Simulation summary

Crystal, Case, Functional, Remark, Result
decomposition of adsorbed Al(C₂H₅)Cl to adsorbed AlCl and adsorbed C₂H₅ on Al/Sc-terminated Al₃Sc(111), -, RPBE//rev-vdW-DF2, this method puts whole depositions too far uphill, "surface reaction energy ΔE, each adsorbate in its own cell 0.40 eV"
the reaction Co(CH3CH(CH2)NC(CH3)NCH(CH3)CH3)(iPr-amd)* → Co(iPr-amd)* + CH3CH(CH2)NC(CH3)NCH(CH3)CH3* on Al/Co-terminated CoAl(110), "iPr-amd: N,N'-diisopropylacetamidinate", RPBE//rev-vdW-DF2, this method puts whole depositions too far uphill; the program warned about an electronic state, "surface reaction energy ΔE, each adsorbate in its own cell -1.05 eV"
amorphous phase of SiO₂, "reaction Si-O + H2S → Si-SH + H-O of one molecule with one Si-O bond, scission of a representative 1.61 Å bond, with 4 O around the attacked silicon and 2 Si subtending 158° at the leaving oxygen", PBE0-D3(BJ) on r²SCAN+rVV10 geometries, the same calculation in r2SCAN+rVV10 missed its lab check on reaction energies; a learned potential made the glass, "Δ_rE relative to the infinitely separated molecule and glass, negative if exoergic 1.42 eV"
Al(CH₃)₂(a) + MoF₅(a) → Al(CH₃)₂F(a) + MoF₄(a) on a Mo(110) surface, -, RPBE//rev-vdW-DF2, this method puts whole depositions too far uphill; a pose with a barely broken bond is lower, "surface reaction energy ΔE, each adsorbate in its own cell -0.86 eV"
amorphous Si3N4 with 4.3 NH2 and 4.3 NH per nm², "reaction N-[C3H7Cl2Si]* + Ru(EtCp)2 → N-Ru(EtCp)* + [C3H7Cl2Si]EtCp (Ru(EtCp)2 = bis(ethylcyclopentadienyl)ruthenium) at a full inhibitor layer of trichloro(propyl)silane (bound by Si(nPr)Cl3 + H* → SiC3H7Cl2* + HCl; 2.6 per nm²), less one molecule per cell,, 1.16 nm² cell", r²SCAN+rVV10, not checked against measurements; its edge-sharing tetrahedra may be unusually reactive; one patch of a glass that a learned potential made; the separated products may be too high; the slab has a lower form, reaction energy from the separated reactants to the separated products 3.21 eV
bare W(110), "reaction Zr(NMe2)4 → Zr(NMe2)3* + NMe2* (Zr(NMe2)4 = tetrakis(dimethylamido)zirconium) at a full inhibitor layer of butanethiol (bound by BuSH → C4H9* + S* + ½ H2; 2.7 per nm²), 1.48 nm² cell", optB88-vdW//r²SCAN+rVV10, "not checked against measurements; the inhibitors move aside, over an unknown barrier", "final-state energy with products adsorbed, relative to reactants at infinite separation -0.96 eV"
splitting of adsorbed SiHBr into adsorbed SiBr and one hydrogen adatom on the silicon-terminated (101̄1) plane of hexagonal MoSi₂, -, optB88-vdW//rev-vdW-DF2, not checked against measurements, "surface reaction energy ΔE, each adsorbate in its own cell -0.37 eV"
the reaction CHC* → CH* + C* on Al-terminated γ-TiAl(110), -, RPBE//rev-vdW-DF2, not checked against measurements, "surface reaction energy ΔE, each adsorbate in its own cell -0.04 eV"
surface step SiIOC(CH₃)(CHC(CH₃)(O))* → acac* + SiI* on the Co/Si-terminated CoSi(100) surface, acac: acetylacetonate, r²SCAN+rVV10//rev-vdW-DF2, "not checked against measurements; close to its periodic image, so may depend on the cell's size; the slab's lower magnetic state isn't used", "surface reaction energy ΔE, each adsorbate in its own cell 0.32 eV"
ZnCl₂* → ZnCl* + Cl* on Ni(111), -, rev-vdW-DF2, this method puts whole depositions too far uphill, "surface reaction energy ΔE, each adsorbate in its own cell -0.47 eV"
otherwise clean InN(10-10), "reaction Mg(C5H5)2(g) + NH2* → NH(MgC5H5)* + C5H6(g) (exchange with a surface group; the two bonds swap partners) at a surface In atom, a neighbouring N bears H, 1.61 nm² cell", HSE06-D3(BJ)//r²SCAN+rVV10, not checked against measurements; the surface rearranged as it relaxed, "reaction energy from separated reactants to separated products -0.58 eV; E_rxn with the gaseous product still adsorbed, relative to the separated reactants -1.73 eV; ΔE_des of the gaseous product 1.15 eV"
the reaction Al(CH3)3Cl* + RuCl(CO)3* → Ru(CH3)Cl(CO)3* + Al(CH3)2Cl* on Ru(0001), -, rev-vdW-DF2, this method puts whole depositions too far uphill; a bond is so stretched that an adsorbate may be little more than its pieces, "surface reaction energy ΔE, each adsorbate in its own cell 0.96 eV"